Relaxed structures from a DFT study of these cases:
- an N dangling bond (backed by three Ga) with added F near the interface of Si3N4 on the polar faces of GaN
- an N dangling bond (backed by three Ga) near the interface of Si3N4 on the polar faces of GaN

They can include metastable forms and reference structures, such as a clean host or a free molecule. Learned potentials proposed many of the starting structures, and made any amorphous part.

A periodic cell (FGa75H20N146Si50, charge -1, net moment 1 μB), relaxed in r2SCAN:
292
Lattice="11.4786 0 0 -0.4415 11.4701 0 -0.2932 -0.2245 23.9293" pbc="T T T"
H 7.208 10.304 0.018
N 10.164 1.239 0.444
N 0.033 6.623 0.552
N 9.185 4.411 0.689
N 7.005 1.967 0.825
N 3.835 2.701 0.848
N 0.763 3.565 0.836
N 6.131 4.964 0.782
N 10.52 9.643 0.807
N 1.687 0.425 0.887
N 3.04 5.769 0.897
N 8.313 7.355 0.933
N 4.332 11.115 0.86
N 2.079 8.848 0.987
N 7.407 10.407 1.005
N 5.274 8.036 1.224
Ga 8.744 2.503 1.25
Ga 9.215 10.984 1.31
Ga 0.406 1.681 1.361
Ga 5.686 3.156 1.412
Ga 10.952 4.873 1.418
Ga 4.742 6.22 1.432
Ga 1.768 7.013 1.423
Ga 10.141 7.838 1.352
Ga 6.516 0.276 1.462
Ga 3.393 0.887 1.47
Ga 2.585 4.065 1.465
Ga 7.84 5.562 1.463
Ga 3.889 9.344 1.515
Ga 0.804 10.196 1.457
Ga 7.032 8.626 1.581
N 0.351 1.745 3.349
N 8.798 2.507 3.28
N 10.965 4.832 3.345
N 10.106 7.845 3.323
N 9.212 10.942 3.303
N 6.536 0.198 3.428
N 3.468 0.949 3.434
N 5.651 3.255 3.382
N 2.566 3.994 3.419
N 7.874 5.549 3.389
N 4.806 6.296 3.427
N 1.686 7.076 3.404
N 0.794 10.132 3.423
N 7.02 8.619 3.499
N 3.89 9.371 3.476
Ga 1.678 0.46 4.006
Ga 10.089 1.238 3.996
Ga 7.013 1.994 3.963
Ga 3.898 2.73 4.038
Ga 0.8 3.508 4.003
Ga 9.211 4.266 3.985
Ga 6.105 5.019 4.032
Ga 3.017 5.793 4.005
Ga -0.061 6.597 4.035
Ga 8.355 7.33 4.029
Ga 2.112 8.862 4.047
Ga 10.512 9.648 3.995
Ga 7.455 10.437 4.023
Ga 5.223 8.085 4.053
Ga 4.341 11.159 4.072
N 7.008 1.987 5.942
N 9.215 4.272 5.941
N 1.684 0.459 5.983
N 10.092 1.221 5.966
N 3.901 2.742 5.994
N 0.807 3.509 5.964
N 6.118 5.027 5.976
N 3.019 5.798 5.971
N -0.073 6.578 5.982
N 8.344 7.338 5.972
N 5.228 8.091 6.001
N 2.121 8.872 5.999
N 10.519 9.645 5.956
N 7.453 10.415 5.978
N 4.342 11.162 6.023
Ga 6.558 0.209 6.607
Ga 3.444 0.965 6.632
Ga 0.377 1.731 6.632
Ga 8.762 2.49 6.589
Ga 5.673 3.239 6.599
Ga 2.575 4.018 6.611
Ga 10.978 4.784 6.599
Ga 7.885 5.548 6.57
Ga 4.785 6.297 6.602
Ga 1.709 7.081 6.604
Ga 10.1 7.875 6.614
Ga 7.002 8.622 6.579
Ga 3.894 9.368 6.612
Ga 0.803 10.151 6.629
Ga 9.212 10.911 6.622
N 8.76 2.493 8.544
N 7.881 5.561 8.508
N 1.717 7.082 8.546
N 6.998 8.623 8.526
N 6.549 0.192 8.571
N 3.445 0.965 8.589
N 0.388 1.726 8.607
N 5.667 3.233 8.552
N 2.577 4.013 8.57
N 10.993 4.785 8.552
N 4.79 6.283 8.552
N 10.11 7.902 8.563
N 3.893 9.353 8.556
N 0.815 10.147 8.603
N 9.215 10.907 8.582
Ga 9.206 4.296 9.131
Ga -0.053 6.596 9.142
Ga 8.335 7.35 9.123
Ga 5.235 8.078 9.139
Ga 10.087 1.225 9.201
Ga 6.994 1.976 9.192
Ga 3.898 2.746 9.225
Ga 0.834 3.51 9.25
Ga 6.129 5.013 9.159
Ga 3.015 5.795 9.202
Ga 2.135 8.856 9.221
Ga 7.444 10.393 9.191
Ga 4.318 11.137 9.177
Ga 1.707 0.44 9.29
Ga 10.546 9.678 9.291
N 8.349 7.371 11.036
N 10.066 1.237 11.14
N 9.201 4.335 11.053
N 6.145 4.979 11.109
N 3.008 5.795 11.146
N -0.056 6.628 11.059
N 5.249 8.041 11.075
N 4.278 11.089 11.113
N 6.995 1.957 11.159
N 3.898 2.753 11.179
N 0.831 3.521 11.246
N 2.15 8.826 11.176
N 7.433 10.389 11.158
N 1.72 0.425 11.272
N 10.557 9.738 11.321
Ga 6.478 0.151 11.711
Ga 8.776 2.559 11.696
Ga 10.964 4.861 11.654
Ga 7.874 5.617 11.714
Ga 4.8 6.246 11.703
Ga 10.097 7.892 11.729
Ga 7.001 8.581 11.699
Ga 3.936 9.278 11.748
Ga 5.671 3.214 11.78
Ga 1.679 7.045 11.812
Ga 3.493 0.959 11.869
Ga 0.352 1.706 11.858
Ga 2.606 4.048 11.931
Ga 9.13 10.994 11.873
Ga 0.935 10.097 12.007
H 3.767 1.113 13.447
H 0.204 1.516 13.394
N 6.106 -0.012 13.539
N 8.954 2.943 13.544
N 10.8 5.188 13.583
N 8.088 5.764 13.627
N 5.016 6.091 13.596
N 10.005 7.807 13.623
N 6.99 8.267 13.583
N 1.408 7.117 13.732
N 4.069 8.672 13.732
N 2.952 4.271 13.801
N 9.035 -0.019 13.922
N 5.585 3.127 13.863
N 1.58 9.807 13.938
H -0.009 4.524 14.005
H 6.556 3.378 14.085
Si 9.156 4.562 14.079
Si 8.408 7.406 14.139
H 4.273 9.607 14.12
Si 5.503 7.597 14.188
Si -0.21 6.824 14.26
Si 4.558 4.641 14.359
H 0.453 2.657 14.451
Si 2.393 8.325 14.468
H 9.335 10.957 14.476
Si 5.604 1.318 14.571
Si 6.966 11.162 14.605
Si 8.845 1.702 14.701
N 0.557 3.394 15.154
Si 0.906 10.6 15.225
N 7.266 1.361 15.263
Si 2.184 3.893 15.274
N 1.537 0.806 15.485
N 10.681 10.645 15.646
N 9.203 4.314 15.744
N 3.387 2.729 15.837
N 8.478 7.841 15.839
N 4.669 0.449 15.896
N 10.105 1.825 15.895
N 5.704 7.627 15.895
N 6.593 10.152 15.9
N -0.379 6.765 16.004
N 4.716 4.823 16.085
N 2.817 8.02 16.147
Si 10.614 3.448 16.174
Si -0.087 0.801 16.266
Si 3.034 1.17 16.274
H 9.043 5.102 16.359
N 1.964 5.23 16.413
Si 7.048 8.57 16.423
Si 9.813 7.565 16.884
Si 4.388 7.902 16.895
N 1.299 10.02 16.852
Si 5.288 10.852 16.911
H 6.464 2.064 17.021
Si 4.561 3.327 16.975
Si 3.459 5.363 17.221
Si 0.503 5.727 17.153
Si -0.353 10.188 17.268
N 4.256 9.56 17.504
N 11.069 4.196 17.611
Si 2.514 9.145 17.553
N 5.749 2.371 17.686
H 6.811 6.032 17.838
N 2.614 1.352 17.915
N 10.315 8.902 17.906
N -0.131 0.306 17.977
N 6.905 0.12 18.122
N 9.397 6.421 18.074
N 4.073 6.679 18.095
N 7.11 8.752 18.127
N 3.533 3.967 18.208
H 2.102 0.6 18.348
H 8.751 2.124 18.629
N 0.598 6.715 18.579
Si 7.931 5.981 18.791
Si 7.405 10.353 18.836
Si 2.715 2.697 18.974
Si 5.973 1.294 19.119
N 9.651 2.192 19.098
Si 10.061 3.874 19.056
N 2.062 8.825 19.244
N 8.358 4.421 19.34
Si 10.38 0.677 19.403
Si 10.563 6.493 19.366
N 9.001 10.664 19.466
Si 10.111 9.282 19.609
Si 6.516 8.117 19.703
Si 4.293 6.283 19.833
N 5.047 0.007 19.87
N 1.305 3.043 19.949
Si 1.603 7.263 19.917
N 10.924 4.965 20.08
N 3.795 2.247 20.197
N 5.419 4.883 20.193
N 7.51 6.853 20.242
N 4.913 7.93 20.236
N 6.425 2.482 20.349
N 2.571 5.864 20.257
N 9.903 7.763 20.296
N 6.685 9.751 20.273
N 2.1 0.349 20.415
Si 7.107 4.055 20.443
Si 1.7 10.098 20.433
N -0.028 9.884 20.538
Si 1.134 4.655 20.606
Si 4.851 9.831 20.706
Si 3.772 0.59 20.833
Si 4.899 3.318 20.772
Si 1.135 1.612 21.03
N 10.992 0.943 21.118
H -0.38 10.689 21.073
N 3.183 10.091 21.352
N 0.71 7.372 21.548
Si 8.705 7.38 21.465
H 0.176 8.24 21.507
Si 7.269 10.111 21.893
N 8.388 0.298 22.122
N 7.368 4.31 22.183
N 0.785 4.831 22.32
N 8.228 8.765 22.301
N 5.572 10.24 22.317
H 7.573 0.832 22.444
N 4.551 3.567 22.441
N 9.557 6.035 22.364
N 4.022 0.812 22.531
Si 9.815 1.268 22.483
N 1.67 2.282 22.533
N 10.128 3.041 22.52
H 5.454 6.098 22.599
Si -0.149 6.241 22.649
Si 8.974 4.403 22.839
Si 3.445 2.321 23.047
Si 0.395 3.348 23.039
Si 5.779 4.701 22.956
Si 4.028 10.619 22.999
F 3.698 8.934 23.332
H 10.184 9.409 23.714
H 7.958 7.287 23.851
H 1.867 8.622 23.901

A periodic cell (FGa75H20N146Si50), relaxed in r2SCAN:
292
Lattice="11.4786 0 0 -0.4415 11.4701 0 -0.2932 -0.2245 23.9293" pbc="T T T"
H 7.234 10.268 0.025
N 10.166 1.236 0.442
N 0.033 6.622 0.554
N 9.183 4.41 0.691
N 7.005 1.963 0.816
N 3.833 2.695 0.849
N 0.763 3.565 0.839
N 6.129 4.962 0.788
N 10.529 9.642 0.809
N 1.695 0.427 0.926
N 3.044 5.763 0.941
N 8.314 7.355 0.94
N 4.342 11.11 0.861
N 2.088 8.84 1.005
N 7.416 10.397 1.012
N 5.284 8.041 1.195
Ga 8.742 2.503 1.257
Ga 9.218 10.976 1.318
Ga 0.394 1.688 1.369
Ga 5.69 3.155 1.419
Ga 10.947 4.873 1.425
Ga 4.767 6.266 1.427
Ga 1.755 7.016 1.442
Ga 10.135 7.84 1.359
Ga 6.528 0.267 1.462
Ga 3.417 0.88 1.488
Ga 2.582 4.046 1.482
Ga 7.841 5.565 1.469
Ga 3.923 9.315 1.513
Ga 0.809 10.178 1.47
Ga 7.002 8.611 1.587
N 0.353 1.742 3.348
N 8.799 2.505 3.279
N 10.965 4.83 3.347
N 10.11 7.844 3.326
N 9.218 10.942 3.306
N 6.541 0.198 3.426
N 3.47 0.948 3.44
N 5.652 3.249 3.382
N 2.565 3.991 3.424
N 7.873 5.548 3.391
N 4.793 6.288 3.436
N 1.685 7.071 3.413
N 0.797 10.134 3.426
N 7.031 8.62 3.514
N 3.889 9.376 3.481
Ga 1.681 0.458 4.018
Ga 10.089 1.235 4.001
Ga 7.016 1.99 3.97
Ga 3.902 2.728 4.048
Ga 0.795 3.506 4.011
Ga 9.209 4.264 3.99
Ga 6.107 5.013 4.031
Ga 3.011 5.788 4.022
Ga -0.065 6.595 4.043
Ga 8.358 7.33 4.035
Ga 5.228 8.089 4.037
Ga 10.513 9.647 4.002
Ga 7.46 10.435 4.027
Ga 2.118 8.863 4.052
Ga 4.348 11.155 4.077
N 7.008 1.987 5.945
N 9.215 4.27 5.942
N 1.686 0.459 5.987
N 10.094 1.221 5.967
N 3.901 2.741 5.997
N 0.807 3.507 5.967
N 6.116 5.027 5.974
N 3.018 5.795 5.98
N -0.072 6.577 5.986
N 8.347 7.336 5.976
N 5.228 8.088 5.995
N 2.122 8.87 6.002
N 10.521 9.644 5.959
N 7.455 10.416 5.981
N 4.345 11.162 6.026
Ga 6.56 0.209 6.612
Ga 3.446 0.962 6.638
Ga 0.377 1.729 6.639
Ga 8.763 2.489 6.594
Ga 5.673 3.239 6.603
Ga 2.574 4.015 6.619
Ga 10.977 4.782 6.604
Ga 7.886 5.548 6.572
Ga 4.787 6.299 6.605
Ga 1.708 7.081 6.61
Ga 10.101 7.875 6.619
Ga 7.001 8.62 6.577
Ga 3.898 9.365 6.612
Ga 0.804 10.15 6.635
Ga 9.214 10.911 6.625
N 8.761 2.493 8.547
N 7.881 5.56 8.509
N 6.998 8.623 8.525
N 6.549 0.192 8.574
N 3.445 0.965 8.593
N 0.389 1.725 8.611
N 5.667 3.233 8.555
N 2.577 4.012 8.575
N 10.994 4.784 8.555
N 4.789 6.283 8.555
N 1.718 7.081 8.551
N 10.111 7.901 8.566
N 3.894 9.352 8.557
N 0.817 10.148 8.607
N 9.217 10.907 8.584
Ga 9.206 4.296 9.133
Ga -0.054 6.595 9.145
Ga 8.334 7.351 9.124
Ga 5.236 8.078 9.14
Ga 10.087 1.224 9.204
Ga 6.995 1.976 9.193
Ga 3.899 2.746 9.228
Ga 6.13 5.013 9.16
Ga 3.016 5.795 9.204
Ga 2.137 8.855 9.223
Ga 7.445 10.392 9.189
Ga 4.319 11.136 9.177
Ga 1.708 0.441 9.295
Ga 0.833 3.509 9.254
Ga 10.547 9.677 9.292
N 8.348 7.371 11.038
N 10.067 1.238 11.143
N 9.2 4.335 11.055
N 6.145 4.98 11.111
N -0.057 6.627 11.063
N 5.249 8.041 11.077
N 4.278 11.089 11.114
N 6.995 1.956 11.161
N 3.899 2.753 11.185
N 3.008 5.794 11.151
N 2.15 8.825 11.179
N 7.434 10.387 11.157
N 1.722 0.427 11.281
N 0.83 3.522 11.251
N 10.558 9.738 11.322
Ga 6.48 0.148 11.705
Ga 8.776 2.559 11.696
Ga 10.961 4.861 11.655
Ga 7.874 5.617 11.713
Ga 4.8 6.246 11.701
Ga 10.096 7.892 11.729
Ga 7.001 8.582 11.699
Ga 3.936 9.277 11.745
Ga 5.673 3.215 11.777
Ga 1.678 7.045 11.811
Ga 3.498 0.959 11.868
Ga 0.351 1.707 11.863
Ga 2.605 4.047 11.928
Ga 9.13 10.994 11.869
Ga 0.933 10.097 12.004
H 0.203 1.525 13.401
N 6.106 -0.024 13.535
H 3.806 1.125 13.453
N 8.949 2.943 13.546
N 10.795 5.189 13.586
N 8.083 5.765 13.628
N 5.011 6.091 13.598
N 10.004 7.808 13.625
N 6.988 8.269 13.586
N 1.409 7.112 13.737
N 4.067 8.671 13.735
N 2.952 4.266 13.81
N 9.033 -0.018 13.922
N 5.583 3.128 13.868
N 1.579 9.806 13.94
H -0.014 4.525 14.004
H 6.555 3.377 14.09
Si 9.15 4.563 14.079
Si 8.406 7.406 14.138
H 4.272 9.608 14.116
Si 5.5 7.599 14.187
Si -0.213 6.823 14.26
Si 4.562 4.641 14.358
H 0.448 2.666 14.453
Si 2.393 8.326 14.464
H 9.333 10.957 14.474
Si 5.598 1.312 14.551
Si 6.966 11.158 14.601
Si 8.839 1.7 14.698
N 0.552 3.397 15.164
Si 0.902 10.601 15.223
N 7.258 1.357 15.257
Si 2.175 3.9 15.282
N 1.535 0.807 15.487
N 10.677 10.649 15.645
N 9.195 4.318 15.747
N 8.476 7.84 15.84
N 4.666 0.455 15.895
N 10.096 1.828 15.899
N 3.374 2.74 15.853
N 5.7 7.626 15.897
N 6.588 10.149 15.899
N -0.38 6.765 16.008
N 4.717 4.827 16.088
Si 10.604 3.451 16.176
N 2.818 8.022 16.15
Si -0.094 0.804 16.262
Si 3.032 1.169 16.269
H 9.035 5.109 16.356
N 1.963 5.23 16.43
Si 7.046 8.569 16.42
Si 9.811 7.566 16.881
Si 4.388 7.904 16.898
N 1.292 10.022 16.851
Si 5.286 10.855 16.901
H 6.469 2.061 16.998
Si 4.571 3.331 16.971
Si 3.463 5.367 17.225
Si 0.494 5.728 17.157
Si -0.36 10.19 17.265
Si 2.505 9.144 17.547
N 4.25 9.566 17.509
N 11.06 4.198 17.616
N 5.761 2.37 17.673
H 6.803 6.033 17.84
N 2.62 1.347 17.918
N 10.31 8.904 17.906
N -0.135 0.309 17.977
N 6.91 0.12 18.113
N 9.394 6.427 18.078
N 4.074 6.682 18.1
N 7.104 8.751 18.127
N 3.548 3.964 18.214
H 2.059 0.613 18.322
H 8.777 2.123 18.566
N 0.589 6.712 18.586
Si 7.927 5.986 18.788
Si 7.404 10.352 18.831
Si 2.711 2.696 18.976
Si 5.995 1.301 19.102
N 9.641 2.193 19.099
Si 10.053 3.875 19.059
N 2.049 8.821 19.235
N 8.354 4.428 19.343
Si 10.373 0.679 19.401
Si 10.556 6.494 19.371
N 8.995 10.666 19.467
Si 10.102 9.285 19.604
Si 6.514 8.12 19.702
Si 4.285 6.292 19.836
N 5.067 0.029 19.866
N 1.304 3.049 19.948
Si 1.594 7.263 19.917
N 10.919 4.966 20.087
N 3.779 2.249 20.209
N 5.408 4.889 20.2
N 7.504 6.854 20.245
N 4.909 7.936 20.238
N 6.413 2.501 20.329
N 2.566 5.867 20.258
N 9.893 7.767 20.3
N 6.68 9.757 20.271
N 2.084 0.356 20.399
Si 7.104 4.072 20.446
Si 1.684 10.103 20.407
N -0.038 9.885 20.534
Si 1.132 4.66 20.608
Si 4.85 9.834 20.693
Si 3.759 0.576 20.817
Si 4.89 3.32 20.774
Si 1.123 1.615 21.026
N 10.982 0.946 21.115
H -0.389 10.687 21.072
N 3.181 10.122 21.296
N 0.701 7.372 21.546
Si 8.698 7.38 21.471
H 0.171 8.243 21.509
Si 7.266 10.12 21.891
N 8.377 0.305 22.129
N 7.363 4.309 22.184
N 0.788 4.832 22.325
N 8.219 8.77 22.298
N 5.56 10.235 22.312
N 4.553 3.551 22.446
N 9.554 6.036 22.366
N 3.999 0.801 22.524
H 7.573 0.824 22.502
Si 9.81 1.27 22.488
N 1.659 2.275 22.536
N 10.127 3.044 22.521
H 5.434 6.086 22.6
Si -0.152 6.243 22.656
Si 8.971 4.403 22.845
Si 0.387 3.348 23.043
Si 5.777 4.696 22.969
Si 4.021 10.618 23.006
Si 3.432 2.317 23.052
F 3.598 8.987 23.282
H 10.197 9.41 23.716
H 7.948 7.285 23.861
H 1.867 8.612 23.919

A periodic cell (FGa75H20N146Si50), relaxed in r2SCAN:
292
Lattice="11.4786 0 0 -0.4415 11.4701 0 -0.2932 -0.2245 23.9293" pbc="T T T"
H 7.26 10.299 0.021
N 10.169 1.233 0.447
N 0.043 6.629 0.54
N 9.196 4.407 0.688
N 7.005 1.96 0.801
N 3.849 2.708 0.846
N 0.77 3.564 0.843
N 6.141 4.969 0.771
N 2.181 8.872 0.816
N 10.549 9.64 0.784
N 4.337 11.101 0.816
N 1.695 0.435 0.853
N 3.055 5.767 0.868
N 8.312 7.356 0.926
N 5.242 8.067 1.017
N 7.43 10.403 1.01
Ga 8.748 2.503 1.261
Ga 1.828 7.111 1.317
Ga 10.157 7.847 1.348
Ga 0.905 10.138 1.343
Ga 9.255 10.967 1.325
Ga 0.415 1.672 1.373
Ga 5.702 3.16 1.424
Ga 10.971 4.889 1.424
Ga 6.553 0.272 1.482
Ga 3.372 0.9 1.48
Ga 2.583 4.089 1.478
Ga 7.856 5.561 1.465
Ga 4.739 6.214 1.451
Ga 3.817 9.346 1.523
Ga 7.028 8.621 1.573
N 0.359 1.746 3.347
N 8.803 2.507 3.276
N 10.974 4.834 3.343
N 10.113 7.848 3.312
N 9.222 10.94 3.303
N 6.547 0.201 3.423
N 3.482 0.95 3.423
N 5.662 3.259 3.38
N 2.577 3.998 3.418
N 7.881 5.55 3.385
N 4.821 6.311 3.41
N 1.701 7.08 3.363
N 0.812 10.137 3.374
N 7.011 8.612 3.473
N 3.926 9.377 3.458
Ga 1.683 0.445 3.993
Ga 10.098 1.237 3.997
Ga 7.023 2 3.975
Ga 3.906 2.735 4.04
Ga 0.807 3.511 4.005
Ga 9.221 4.27 3.985
Ga 6.112 5.028 4.034
Ga 3.017 5.81 3.993
Ga -0.036 6.606 4.015
Ga 8.365 7.335 4.022
Ga 2.118 8.863 4.003
Ga 10.544 9.652 3.975
Ga 7.466 10.428 4.02
Ga 5.231 8.088 4.071
Ga 4.353 11.16 4.076
N 7.014 1.99 5.944
N 9.22 4.276 5.938
N 10.53 9.649 5.943
N 1.692 0.463 5.972
N 10.097 1.225 5.963
N 3.908 2.746 5.99
N 0.813 3.513 5.962
N 6.122 5.032 5.973
N 3.027 5.804 5.961
N -0.065 6.584 5.969
N 8.348 7.345 5.963
N 5.234 8.095 6.005
N 2.132 8.878 5.974
N 7.459 10.415 5.97
N 4.35 11.167 6.019
Ga 6.566 0.211 6.608
Ga 3.448 0.969 6.63
Ga 0.385 1.733 6.628
Ga 8.77 2.495 6.592
Ga 5.678 3.245 6.601
Ga 2.58 4.026 6.606
Ga 10.985 4.793 6.594
Ga 7.891 5.554 6.568
Ga 4.788 6.3 6.605
Ga 1.715 7.091 6.591
Ga 10.109 7.88 6.603
Ga 7.009 8.624 6.583
Ga 3.894 9.372 6.61
Ga 0.814 10.152 6.618
Ga 9.223 10.912 6.615
N 8.763 2.499 8.546
N 10.995 4.792 8.549
N 7.885 5.568 8.507
N 1.72 7.091 8.539
N 7.001 8.629 8.527
N 6.553 0.197 8.571
N 3.448 0.971 8.588
N 0.392 1.73 8.605
N 5.671 3.238 8.553
N 2.58 4.02 8.567
N 4.792 6.29 8.554
N 10.112 7.907 8.556
N 3.895 9.359 8.555
N 0.82 10.154 8.598
N 9.219 10.912 8.577
Ga 9.209 4.303 9.131
Ga -0.05 6.604 9.138
Ga 8.339 7.356 9.123
Ga 5.237 8.085 9.139
Ga 10.09 1.23 9.199
Ga 6.998 1.981 9.193
Ga 3.9 2.754 9.22
Ga 0.835 3.516 9.244
Ga 6.133 5.02 9.158
Ga 3.015 5.804 9.198
Ga 2.136 8.862 9.22
Ga 7.449 10.398 9.189
Ga 4.321 11.143 9.175
Ga 1.71 0.446 9.288
Ga 10.55 9.682 9.283
N 8.347 7.379 11.04
N 10.067 1.245 11.141
N 9.199 4.341 11.056
N 6.144 4.988 11.11
N 3.006 5.805 11.146
N -0.059 6.637 11.061
N 5.248 8.05 11.079
N 4.279 11.096 11.114
N 6.995 1.961 11.163
N 3.899 2.761 11.178
N 0.828 3.529 11.244
N 2.147 8.835 11.181
N 7.434 10.394 11.159
N 1.724 0.434 11.281
N 10.558 9.746 11.321
Ga 6.481 0.153 11.712
Ga 8.776 2.565 11.699
Ga 10.961 4.87 11.651
Ga 7.873 5.625 11.714
Ga 4.798 6.254 11.701
Ga 10.094 7.901 11.73
Ga 7 8.589 11.702
Ga 3.933 9.284 11.746
Ga 5.673 3.223 11.775
Ga 1.676 7.052 11.813
Ga 3.501 0.969 11.859
Ga 0.352 1.716 11.859
Ga 2.603 4.056 11.92
Ga 9.13 11.001 11.866
Ga 0.93 10.106 12.007
H 0.204 1.525 13.397
N 6.097 -0.028 13.542
H 3.831 1.142 13.455
N 8.942 2.949 13.553
N 10.79 5.199 13.586
N 8.078 5.775 13.633
N 5.009 6.101 13.599
N 9.995 7.821 13.63
N 6.981 8.282 13.594
N 1.4 7.123 13.739
N 4.056 8.677 13.744
N 2.948 4.271 13.796
N 9.017 -0.008 13.935
N 5.576 3.136 13.862
H -0.018 4.535 14.001
N 1.568 9.812 13.96
H 6.547 3.378 14.093
Si 9.146 4.571 14.08
Si 8.398 7.417 14.144
H 4.261 9.616 14.12
Si 5.493 7.607 14.19
Si 4.555 4.646 14.348
Si -0.222 6.834 14.26
H 0.439 2.655 14.443
Si 5.565 1.313 14.545
Si 2.382 8.331 14.476
H 9.316 10.964 14.481
Si 6.951 11.17 14.615
Si 8.819 1.71 14.709
N 0.546 3.389 15.149
Si 0.888 10.59 15.248
N 7.234 1.367 15.268
Si 2.169 3.899 15.259
N 1.512 0.797 15.505
N 9.198 4.324 15.749
N 10.662 10.637 15.673
N 3.36 2.728 15.843
N 4.639 0.441 15.896
N 10.083 1.828 15.911
N 5.69 7.642 15.904
N 8.464 7.849 15.854
N 6.585 10.169 15.929
N -0.393 6.779 16.01
N 4.704 4.828 16.082
Si 10.606 3.451 16.168
N 2.802 8.032 16.169
Si -0.113 0.798 16.274
Si 3.012 1.166 16.274
H 9.041 5.113 16.361
N 1.948 5.249 16.39
Si 7.035 8.58 16.435
Si 9.798 7.569 16.892
Si 4.374 7.919 16.899
N 1.279 10.017 16.893
Si 5.257 10.854 16.905
H 6.399 2.039 17.046
Si 4.529 3.337 16.969
Si 0.495 5.741 17.143
Si 3.443 5.391 17.195
Si -0.374 10.188 17.291
N 4.242 9.568 17.53
N 11.073 4.196 17.609
Si 2.507 9.158 17.588
N 5.68 2.347 17.708
H 6.808 6.035 17.84
N 2.581 1.339 17.926
N 10.29 8.906 17.929
N -0.144 0.307 18.001
N 9.394 6.421 18.088
N 4.063 6.693 18.102
N 7.085 8.761 18.149
N 6.826 0.11 18.175
N 3.486 3.997 18.188
H 1.982 0.621 18.306
H 8.748 2.128 18.645
N 0.6 6.738 18.576
Si 7.924 5.975 18.797
Si 2.658 2.729 18.918
Si 7.366 10.359 18.863
Si 10.064 3.875 19.047
Si 5.897 1.274 19.139
N 9.644 2.195 19.121
N 8.357 4.41 19.333
N 2.099 8.841 19.333
Si 10.363 0.677 19.418
Si 10.566 6.499 19.372
N 8.968 10.67 19.487
Si 10.08 9.282 19.624
Si 6.513 8.115 19.716
Si 4.281 6.27 19.824
Si 1.595 7.245 19.927
N 4.941 -0.101 19.96
N 1.301 3.007 19.969
N 3.824 2.304 20.089
N 10.933 4.963 20.071
N 5.432 4.892 20.153
N 7.499 6.85 20.249
N 2.569 5.85 20.264
N 9.894 7.761 20.311
N 4.899 7.938 20.271
N 6.652 9.754 20.31
N 6.394 2.454 20.361
Si 7.131 4.01 20.444
N 2.163 0.291 20.533
Si 1.653 10.052 20.536
Si 1.122 4.639 20.619
N -0.063 9.895 20.566
Si 3.78 0.777 20.779
Si 4.899 3.371 20.751
Si 4.853 9.764 20.776
N 10.996 0.923 21.136
Si 1.131 1.583 21.067
H -0.421 10.699 21.102
N 0.707 7.357 21.532
Si 8.699 7.365 21.475
H 0.164 8.217 21.509
N 3.099 9.763 21.745
Si 7.286 10.113 21.912
N 8.38 0.296 22.141
N 7.383 4.258 22.175
H 3.014 8.829 22.161
N 0.782 4.825 22.323
N 8.217 8.758 22.302
N 4.527 3.603 22.412
N 9.554 6.022 22.357
N 5.543 10.229 22.363
H 7.579 0.83 22.501
N 4.061 0.91 22.458
Si 9.818 1.26 22.519
N 1.684 2.294 22.539
N 10.141 3.03 22.521
H 5.535 6.057 22.518
Si -0.148 6.24 22.663
Si 8.984 4.388 22.843
Si 5.803 4.69 22.952
Si 4.107 10.859 23.027
Si 3.428 2.39 23.062
Si 0.392 3.351 23.056
F 4.856 7.887 23.485
H 10.187 9.396 23.693
H 7.959 7.277 23.845
